Simulation summary

a vacuum-separated ZrO2 (-111) slab containing 6 cation layers and constructed from the monoclinic structure (space group P21/c) (clean film with 2 Gd on the Zr sublattice and 1 O vacancy per cell (A = 44 Å²), Gd in the cation layer nearest the vacuum) was studied in r²SCAN on r²SCAN+rVV10 geometries (remark: not checked against measurements), where its solution energy (taking up bixbyite Gd2O3 and giving off monoclinic ZrO2) equals -0.333 eV per Gd and its change on doping in the vacuum-level step (face near the dopants minus far face) equals -1.09 eV. An inhibitor layer of butyltrihydroxysilane (bound by Si(nBu)(OH)3 → SiC4H11O3* + ½ H2) on Mo(110) (clean surface) (1.54 nm² supercell, coverage of 0.7 molecules/nm²) was studied in r²SCAN+rVV10, where its work function equals 4.09 eV. An ordered monolayer of the carboxylic acid C13H26O2 (R-COOH → RCOO* + ½ H2, R = dodecyl) on bare Cu(100) (4.51 molecules per nm², 2 per cell) was studied in rev-vdW-DF2 (remark: this kind of calculation missed its lab check; such tilts were far too large), where its mean tilt of the tails from the surface normal equals 35 degrees. Within RPBE//r²SCAN+rVV10, the etch step (*NH)2(*O)SiF + HF(g) + H2O(g) → (*NH)2SiF2 + *OH + H2O(g) (HF breaking the Si-O back bond, with H2O as the proton's relay) on amorphous Si2N2O with 1.7 NH2, 3.4 OH and 3.4 NH per nm² (at the Si that starts bonded to F at 1.59, O at 1.64, N at 1.69 and N at 1.71 Å, whose 1.64 Å bond breaks, 1.18 nm² cell) (remark: not checked against measurements; one patch of a glass that a learned potential made; one site of one small amorphous model; the surface is metastable, as it has a lower form) is found to have a co-adsorption energy of both molecules before reaction (negative if bound) of -0.41 eV. the reaction CH3N(CH)CH3* + O* → CH3N(C)CH3* + OH* on W(110) was studied in harmonic transition-state theory on RPBE//rev-vdW-DF2, where its log10 of the forward rate constant in s⁻¹ (200 °C, per site at unit coverages) equals 1.5, its log10 of the forward rate constant in s⁻¹ (300 °C, per site at unit coverages) equals 3.6, its log10 of the forward rate constant in s⁻¹ (400 °C, per site at unit coverages) equals 5.0 and its log10 of the backward rate constant in s⁻¹ (300 °C, per site at unit coverages) equals 9.1. Within r2SCAN meta-GGA, Cu on N's site in Ta2N [P-31m] (the lowest of the inequivalent sites) (remark: not checked against measurements) is found to have a solution energy (against bulk Cu and N2) of 6.32 eV. the reaction cyclo[C(CC)CCHCHCHCH]* + O* → cyclo[C(CC)CCCHCHCH]* + OH* on Ru(10-15) was studied in r²SCAN+rVV10//rev-vdW-DF2 (remark: not checked against measurements), where its reaction energy (each species adsorbed separately) equals 0.44 eV. Within r²SCAN+rVV10, aniline adsorbed on amorphous SiO2 with 4.1 Si-CH3 per nm² (0.69 intact molecules per nm²) (remark: not checked against measurements; one small patch, and a learned potential made the glass) is found to have an adsorption energy (negative if bound) of -0.83 eV. the gas-phase reaction Ta(OEt)5 → TaH(OEt)4 + MeCHO was studied in CCSD(T)//PBE0-D3(BJ) (remark: not checked against measurements), where its reaction enthalpy at 298 K equals 202.3 kJ/mol. the gas-phase reaction Ge(NMe2)(OiPr)3 → Ge(NMe2)(OiPr)2 + OiPr was studied in a collision-limit estimate on ωB97M(2)//PBE0-D3(BJ) (remark: not checked against measurements), where its log10 of an upper bound on the high-pressure rate constant in s⁻¹ (200 °C) equals -22.7, its log10 of an upper bound on the high-pressure rate constant in s⁻¹ (300 °C) equals -15.1 and its log10 of an upper bound on the high-pressure rate constant in s⁻¹ (400 °C) equals -9.7. Within HSE06 on r²SCAN geometries, an O atom (bonded to 1 In and 3 Zn at 1.93 to 2.09 Å) in InGaZnO4 (amorphous, quench rate = 270 K/ps) (quenched structure 7, no defects) (remark: such values missed their lab check; a learned potential made the glass) is found to have a quadrupole coupling C_Q of ¹⁷O of 2.88 MHz. an N vacancy near the interface of a Si3N4 layer on the polar faces of GaN (3.3 Å into the GaN from interface 2, the N face, (000-1), of GaN against Si3N4, total charge +2, reaction: H in the N vacancy → the vacancy + H on a nearby anion) was studied in HSE06 hybrid DFT (remark: one path at one site in one model; not checked against measurements), where its reaction energy (final less initial state) equals -0.64 eV. interstitial H at the metastable form of the Σ5 (310)[001] symmetric tilt grain boundary in θ-CuAl2 (one solute per 0.91 nm² of boundary area) was studied in r2SCAN meta-GGA (remark: not checked against measurements; a lower structure may exist), where its Rice-Wang change in the work of separation per solute atom (negative if embrittling) (solute at its most stable site on either fracture surface) equals -0.48 eV, its change in the work of separation per area (solute at its most stable site on either fracture surface) equals -0.08 J/m² and its free-surface segregation energy from an interstitial site in bulk CuAl2 (negative if bound) (solute at its most stable site on either fracture surface) equals -0.75 eV. Within harmonic transition-state theory on r²SCAN+rVV10//rev-vdW-DF2, the reaction CH2CHCCH2* + O* → CH2CCHCH* + OH* on Ir(111) (remark: the same calculation in rev-vdW-DF2 missed its lab check on barriers) is found to have a log10 of the forward rate constant in s⁻¹ (200 °C, per site at unit coverages) of -2.0, a log10 of the forward rate constant in s⁻¹ (300 °C, per site at unit coverages) of 0.7, a log10 of the forward rate constant in s⁻¹ (400 °C, per site at unit coverages) of 2.6 and a log10 of the backward rate constant in s⁻¹ (300 °C, per site at unit coverages) of 2.1. Within r²SCAN+rVV10 on rescaled rev-vdW-DF2 geometries, atomic P on the Si-terminated tetragonal MoSi2(112) surface (1.2 phosphorus atoms per square nanometre, energetically most favourable site) (remark: the same calculation in rev-vdW-DF2 missed its lab check on pure metals) is found to have an adsorption energy (P taken from gaseous PH3 minus 3/2 H2, negative if exothermic) of -0.98 eV. Within DFT (PBEsol), layered hexagonal AlN co-doped with 4.17 cat% Zn and 4.17 cat% Zr, held flat (fully relaxed Al44Zn2Zr2N48 supercell, one special quasi-random structure) (remark: not checked against measurements) is found to have a lattice constant a of 3.326 Å and a lattice constant c of 4.197 Å. Within ωB97M-V/C-PCM//B3LYP-D4, the aqueous reaction H2O + Si(OH)2(CH2SiH3)2 → SiH3(CH3) + Si(OH)3(CH2SiH3) (undissociated molecules at 1 mol/L in pure water, no explicit solvent) (remark: checked against only a few measurements) is found to have a Gibbs energy of reaction at 25 °C of -104.5 kJ/mol. interstitial boron in the Σ5 (310)[001] symmetrical tilt boundary of L1_2-ordered Al3Sc (GB solute coverage = 0.95 atoms nm⁻²) was studied in r²SCAN + Landauer transport (remark: this method missed its lab check on pure metals' clean boundaries; may not be converged), where its specific resistance added to the clean boundary's equals 0.14 fΩ m², its specific resistance equals 1.93 fΩ m², its mean electron reflection probability equals 52.8 % and its Landauer conductance per area equals 0.2735 ×10¹⁵ S/m². An O atom (bonded to 1 In, 2 Ga and 1 Zn; to 2 Ga and 1 Zn without the defect; 3.06 Å from the defect) at an O vacancy (charge 0; the missing O was bonded to 2 In and 1 Ga; nearest metals Ga at 1.6 Å, In at 1.9 Å, In at 2.6 Å, In at 3.5 Å and In at 3.7 Å) in amorphous indium gallium zinc oxide with an atomic ratio of In:Ga:Zn = 3:1:1 was studied in LAK on r²SCAN geometries (remark: such values missed their lab check; a learned potential made the glass; it may ionize in a larger cell; the sign means little, as η is near 1), where its quadrupole coupling C_Q of ¹⁷O equals 2.78 MHz. the reaction of the Cl⁻ anion with Sn(OH)3–OSn(OH)3 (model compound for SnO2) that cleaves the Sn–O linkage in water (3 additional explicit water molecules, 1 M etchant, pathway in which the metal first binds the incoming group) was studied in PBE0-D3(BJ)/SMD//B3LYP-D4 (remark: this method missed its lab check; the metal has fewer neighbors than in many solids, so may react far more easily than its film; the metal may hold too few waters; ωB97M-V's barriers on metals are below measured ones; forms with a further bridge, which can be much lower, were left out), where its Gibbs energy barrier at 25 °C (largest rise from the reactants or any minimum reached first) equals 41.1 kJ/mol and its log10 of the Eyring rate per bond in s⁻¹ (25 °C, 1 mol/L of etchant) equals 5.6. Within DFT-LDA, rutile TiO2 ((111) film clamped to the lattice of SnO2, space group Cc, the ideal rutile cell's axes a ≤ b) (remark: not checked against measurements; the cell is polar, so this may be a frozen ferroelectric's response; undoped rutile TiO2 comes out much too soft) is found to have an ionic polarization from formal charges of 28.0 μC/cm². the aqueous reaction with reactants Si(OH)(CH3)(OSiH3)2 and HF and products CH4 and SiF(OH)(OSiH3)2 (non-ionized species at 1 mol·L⁻¹ in pure water, solvent not modeled explicitly) was studied in r²SCAN-D4/SMD//B3LYP-D4 (remark: checked against only a few measurements; the continuum hydrates HF too weakly), where its Gibbs energy of reaction at 25 °C equals -133.5 kJ/mol. N at the Ru(0001)/bilayer graphene coincidence interface (1 solute atom/0.82 nm², supercell matching 13:16 surface cells, rotation θ = 13.9°, ε(graphene) = -1%, -1%) was studied in r²SCAN+rVV10 (remark: not checked against measurements; an idealized interface, with no sites tried inside the graphene), where its segregation energy from an interstitial site in bulk Ru (negative if bound) (most stable site) equals -1.83 eV. Within B3LYP-D4/C-PCM, the intermediate in the aqueous oxidation of the Si-Ge bond of Si(GeH3)2(OH)-GeH3 (a cluster model of SiGe) by HO2⁻ (3 further explicit waters, etchant at 1 mol/L, multistep oxidation; at this point: adduct) is found to have a Si-Ge distance (bond to the leaving group) of 2.425 Å. A C atom (bonded to 2 H, N and C; one of 3 alike) of intact adsorbed NEt3 on TiN(100) (clean surface) (θ = 0.86 nm⁻²) was studied in RPBE ΔSCF on r²SCAN+rVV10 geometries (remark: its lab check passed, but had no case like this; the hole is probably overscreened in this small cell), where its core-level C 1s binding energy (from the Fermi level, calibrated to one measured line) equals 287.08 eV. oxygen vacancy with 2 incorporated hydrogen atoms near the interface of amorphous HfO2 on amorphous InGaZn4O7 (1.0 angstroms inside the HfO2 (amorphous) from interface 1) was studied in HSE06 hybrid DFT (remark: one site in one model; the defect moves or rebonds away from this site; a lower structure may be missing; a nearby site is lower; a lower state of another sort isn't counted; not checked against measurements), where its binding energy (positive if bound) relative to 2 free H atoms (charge +2 before and after) equals 3.64 eV. Cl⁺ elimination from VCl3(SH)⁺ in vacuum to yield VCl2(SH) was studied in ωB97M-V//ωB97X-D3(BJ) (remark: not checked against measurements; unsure, as CCSD(T) disagrees), where its dissociation energy at 0 K equals 6.71 eV. Within PBEsol on rescaled r²SCAN geometries, a freestanding (101) thin film (t = 2.97 nm) of tetragonal tungsten silicide [I4/mmm, no. 139] (atomic layers: 30, termination: Si on W (both surfaces), as-cut outer layer spacing: 0.99 Å) (remark: this method missed its lab check on elements' work functions) is found to have a work function of 5.10 eV. *AlClI → *AlI + *Cl on the Al/Co-terminated CoAl(110) facet was studied in harmonic transition-state theory on rev-vdW-DF2 (remark: this method missed its lab check on barriers; a bond is so stretched that an adsorbate may be little more than its pieces; the barrier may be far too high, as the path may not begin at the reactant's lowest pose), where its log10 of the forward rate constant in s⁻¹ (200 °C) equals 1.9, its log10 of the forward rate constant in s⁻¹ (300 °C) equals 3.7 and its log10 of the forward rate constant in s⁻¹ (400 °C) equals 5.0. Within r²SCAN+rVV10, H_S point defect in suspended monolayer 2H-WS2 is found to have a most stable charge with Fermi level in mid gap of 0.00 e. aqueous [Pt(OH)2(H2O)2] (square planar, singlet) was studied in ωB97M-V/SMD//B3LYP-D4 with no outer waters, where its HOMO energy equals -8.752 eV, its LUMO energy (may be a diffuse state) equals 0.749 eV, its continuum solvation energy equals -140.2 kJ/mol and its dipole moment equals 8.93 D. Bis(ethylcyclopentadienyl)ruthenium adsorbed on a full inhibitor layer of ethanol (bound by EtOH + OH* → C2H5O* + H2O; 5.6 per nm²) on Cu2O(100) with 5.6 bridging OH per nm² (a model of copper's native oxide) (1.43 nm² cell) was studied in r²SCAN+rVV10 (remark: not checked against measurements), where its molecular adsorption energy (negative if bound) equals -0.56 eV.